Calculated properties

Q: What does r2SCAN with HSE06 band edges give for H_O in ferroelectric orthorhombic HfO2 (substitutional 4a site bonded to 4 Hf and 3 O, mean bond length at the site 2.33 Å, atoms exchanged with the pure elemental phases) (remark: not checked against measurements)?
A: The formation energy with Fermi level in mid gap is 4.44 eV and the most stable charge with Fermi level in mid gap is 1 e.

Q: What does HSE06 on r2SCAN+rVV10 geometries give for polar orthorhombic (Pca21) Hf0.5Zr0.5O2 with V on 6.25% of the cation sites and N on 3.12% of the anion sites (stress-free, one quasi-random Hf15Zr15V2O62N2 cell, uniform polarization reversal with oxygen crossing the cation planes, through Pbcm) (remark: not checked against measurements)?
A: The switching barrier is 169.0 meV per formula unit.

Task: estimate the ωB97M-V/SMD//B3LYP-D4 result for Ge–Te bond oxidation in GeH2(OH)-TeGeH3 (GeTe cluster model) by aqueous Br2 (multistep oxidation in 1 M etchant with 3 extra explicit solvent waters) (remark: this method missed its lab check).
Answer: Gibbs energy of the reactant complex relative to the separated reactants (25 °C) 42.5 kJ/mol, Gibbs energy of the intermediate relative to the separated reactants (with the bond whole, 25 °C) -55.2 kJ/mol and Gibbs energy of the product complex relative to the separated reactants (25 °C) -137.5 kJ/mol

Q: What does RPBE at r2SCAN's lattice give for the As_Si-C_Si complex in alpha-quartz SiO2 [P3221] (C1 geometry, q = +1)?
A: The mean distance from C to 3 O neighbours (for the defect's C) is 1.298 Å.

Task: estimate the RPBE//r2SCAN+rVV10 result for the reaction SiMe3(NHSiMe3) → hmds* + H* (by N-H scission; SiMe3(NHSiMe3) = hexamethyldisilazane) on clean Cu(111) surface (0.88 nm² supercell) (remark: r2SCAN+rVV10 missed its lab check on barriers; crowded by its periodic images).
Answer: activation barrier (from the adsorbed state) 2.50 eV and transition-state energy (relative to the separated reactants) 3.07 eV

Task: estimate the rev-vdW-DF2 result for an adlayer of Cp on Mo(110) (surface cell area 1.12 nm²).
Answer: work function (3.6 per nm²) 3.58 eV and mean Bader charge per adsorbate (3.6 per nm²) -1.05 e

Task: estimate the binary-encounter-Bethe (BEB) theory on Hartree-Fock orbitals with an ωB97M-V threshold result for gaseous NiCl2(OH2) (name: aquadichloronickel) (remark: not checked against measurements; Hartree-Fock's electronic state may differ from DFT's).
Answer: total electron-impact ionization cross section at 12 eV 0.173 Å², total electron-impact ionization cross section at 15 eV 1.67 Å², total electron-impact ionization cross section at 20 eV 4.10 Å², total electron-impact ionization cross section at 30 eV 7.50 Å², total electron-impact ionization cross section at 50 eV 10.4 Å² and total electron-impact ionization cross section at 70 eV 11.2 Å²

Q: What does PBE0-D3(BJ)//ωB97X-D3(BJ) give for gaseous TaCl4(O2CH) (name: tetrachloro(formato)tantalum) (remark: not checked against measurements)?
A: The vertical ionization energy is 10.84 eV, the adiabatic ionization energy is 10.08 eV, the vertical electron affinity is 2.18 eV, the adiabatic electron affinity is 2.43 eV and the anion vertical detachment energy is 2.73 eV.

Task: estimate the r2SCAN+rVV10 result for polar orthorhombic (Pca21) Hf0.5Zr0.5O2 with Ge on 18.8% of the cation sites (stress-free, one quasi-random Hf13Zr13Ge6O64 cell, uniform polarization reversal with oxygen crossing the cation planes, through Pbcm) (remark: this method missed its lab check; the polar phase is strongly distorted; real films switch at far lower fields).
Answer: intrinsic coercive field from the path's steepest slope (forward) 23.0 MV/cm and intrinsic coercive field from the path's steepest slope (backward) 19.3 MV/cm

Q: What does r2SCAN+rVV10 give for individual V atom on a free-standing 1H-MoS2 membrane with a single-atom Mo vacancy (at its most stable site)?
A: The distance from the sheet's mid-plane is 0.00 Å, the Bader charge of V is 1.48 e, the Hirshfeld moment of V is 0.40 μB, the net spin moment is 1 μB, the shortest V-S distance is 2.36 Å and the shortest V-Mo distance is 3.18 Å.

Task: estimate the ωB97M-V//ωB97X-D3(BJ) result for gaseous BMe(NH3) (name: ammine(methyl)boron).
Answer: ground-state spin multiplicity 1

Q: What does transition-state theory on optB88-vdW//r2SCAN+rVV10 give for the reaction Ru(tmm)(CO)3 → Ru(tmm)(CO)2* + CO* (Ru(tmm)(CO)3 = tricarbonyl(trimethylenemethane)ruthenium) at a full inhibitor layer of pyridine (bound by pyridine → C5H4N* + ½ H2; 4.5 per nm²) on bare TiN(100) slab (1.78 nm² supercell, gas pressure 10 Pa) (remark: not checked against measurements; an unconfirmed saddle; its electronic state is in doubt; the top may be a constrained point on the way into the layer; with estimated vibrations)?
A: The Arrhenius activation energy of the reaction from the adsorbed state (250 °C) is 1.64 eV, the log10 of the rate constant of the reaction from the adsorbed state in s⁻¹ (250 °C) is -4.5, the log10 of the reverse rate constant in s⁻¹ (250 °C) is 7.8 and the log10 of the forward rate per site in s⁻¹, ignoring the reverse reaction (250 °C) is -13.8.

Q: What does RPBE//rev-vdW-DF2 give for CH3 adsorbed on N-terminated ε-TaN(10-11) (remark: the same calculation in rev-vdW-DF2 missed its lab check on binding energies)?
A: The harmonic free energy of adsorption at 10 Pa (200 °C) is -1.13 eV, the harmonic free energy of adsorption at 10 Pa (300 °C) is -0.90 eV and the harmonic free energy of adsorption at 10 Pa (400 °C) is -0.67 eV.

Q: What does r2SCAN ΔSCF on r2SCAN+rVV10 geometries give for a C atom (bonded to H, 2 C and Hf, and to Ru of the surface; one of 5 alike) of intact adsorbed HfCp2Me2 on clean Ru(0001) surface (surface coverage 0.99 nm⁻²) (remark: its lab check passed, but had no case like this; at best metastable, as a reacted form is lower)?
A: The core-level C 1s binding energy (from the Fermi level, calibrated to one measured line) is 284.75 eV.

Q: What does HSE06 on r2SCAN geometries give for an In atom (neighbours O at 2.03, 2.10, 2.13, 2.24 and 2.25 Å; nearest metal Ga at 3.04 Å; 2.37 Å from the defect) at an O vacancy (charge +1; the missing O was bonded to 3 In and 1 Zn; nearest metals Zn at 1.8 Å, In at 2.2 Å, In at 2.4 Å, In at 2.5 Å and Zn at 3.0 Å) in glassy InGaZnO4 (remark: a learned potential made the glass; this form is never the stable one in HSE06)?
A: The net s spin on the atom (in its PAW sphere) is 0.004 electrons, the net p spin on the atom (in its PAW sphere) is 0.003 electrons and the net d spin on the atom (in its PAW sphere) is 0.003 electrons.

Q: What does r2SCAN-D4//ωB97X-D3(BJ) give for electron-impact cracking of SiH3SiH gas to Si(SiH3)⁺ + H + 2e⁻ (remark: not checked against measurements)?
A: The thermochemical threshold energy at 0 K is 10.95 eV.

Task: estimate the transition-state theory with Eckart tunneling on ωB97M-V//ωB97X-D3(BJ) result for the gas-phase reaction MoO2Br2 + SiCl(OSiH3)3 → MoO(OSi(OSiH3)3)Br2Cl (second reactant: a molecular model of a chloride; surface modeled: silica) (remark: not checked against measurements; another of the model's groups binds in the highest saddle, which may lie too low).
Answer: log10 of the rate constant in cm³ molecule⁻¹ s⁻¹ (100 °C, high-pressure limit) -29.7, log10 of the rate constant in cm³ molecule⁻¹ s⁻¹ (200 °C, high-pressure limit) -27.2, log10 of the rate constant in cm³ molecule⁻¹ s⁻¹ (300 °C, high-pressure limit) -25.5 and log10 of the rate constant in cm³ molecule⁻¹ s⁻¹ (400 °C, high-pressure limit) -24.3

Q: What does r2SCAN+rVV10 give for CF4 adsorbed on hydroxylated wurtzite ZnO(10-10), with 3.0 terminal OH, 3.0 bridging OH and 3.0 H2O per nm² (coverage 0.75 per nm², intact)?
A: The net Bader charge on the adsorbate is -0.02 e and the vacuum level shift on adsorption is -0.02 eV.

Task: estimate the B3LYP-D4/C-PCM result for transition state 3 in the aqueous-phase In–P scission of the InP model cluster In(OH)2(H2O)-PH2 by HCl (3 further explicit waters, etchant at 1 mol/L, its parts already together, a path on which the metal first binds the new group; at this point: In-P breaks).
Answer: In-P distance (bond to the leaving group) 3.661 Å and magnitude of the imaginary frequency 62 cm-1

Task: estimate the r2SCAN+rVV10 result for H2O adsorbate on a hydroxylated Y2O3(111) surface (bixbyite structure) with a bridging OH coverage of 3.1 per nm² (0.52 intact molecules per nm²) (remark: at best metastable, as a reacted form is lower in r2SCAN+rVV10; a bond of the surface opens).
Answer: shortest bond from adsorbate O to surface Y 2.41 Å, shortest hydrogen bond (O-H···O, from the adsorbate's H to the acceptor) 1.56 Å and largest change in O-H bond length on adsorption 0.062 Å

Task: estimate the HISS result for a substitutional nitrogen impurity (N_O) in an amorphous oxide of Ga and Zn in the atomic ratio 1:1 (on O site, pre-defect bond distances 1.83 Å to Ga and 1.97/2.07/2.31 Å to Zn) (remark: a learned potential made the glass; not checked against measurements, and a related check on crystals missed; one site in one model).
Answer: transition level below conduction band (+1/-1) 1.73 eV and transition level above valence band (+1/-1) 2.03 eV

Q: What does B3LYP-D4/C-PCM give for the third transition state in the aqueous cleavage of the Si-Si bond of Si(SiH3)(OH)2-SiH3 (a cluster model of silicon) by HF2⁻ (3 further explicit waters, etchant at 1 mol/L, associative path; at this point: H transfer)?
A: The Si-Si distance (bond to the leaving group) is 4.182 Å and the magnitude of the imaginary frequency is 866 cm-1.

Q: What does ωB97M-V//ωB97X-D3(BJ) give for the gas-phase abstraction Ir(EtCp)(cod) + CH3 → Ir(cyclo[CH2CH2CHCHCH2CHCHCH])(EtCp) + CH4 (cod: 1,5-cyclooctadiene) (remark: this method missed its lab check on transition metals' reaction enthalpies)?
A: The reaction enthalpy at 298 K is -54.7 kJ/mol, the Gibbs energy of reaction at 100 °C and 1 bar is -55.0 kJ/mol, the Gibbs energy of reaction at 200 °C and 1 bar is -55.2 kJ/mol, the Gibbs energy of reaction at 300 °C and 1 bar is -55.3 kJ/mol and the Gibbs energy of reaction at 400 °C and 1 bar is -55.3 kJ/mol.

Q: What does DFT-HSE06 give for the F_O-V_O complex in monoclinic ZrO2 [P21/c] (charge 0, spin 1/2, on the O site with 4 Zr at a mean 2.21 Å and the O site with 3 Zr at a mean 2.09 Å, about C1 symmetry, nucleus: Zr with 6 O at 2.06 to 2.26 Å, 3.34 Å from the atom with the most spin) (remark: hardly checked against measurements for such a metal; much of the isotropic part may be the PAW potential's error; the isotropic part is numerically unsure by about 3 MHz; the orbital term is left out, and may be large; the isotropic part lacks core polarization)?
A: The isotropic ⁹¹Zr hyperfine coupling a is -11.7 MHz.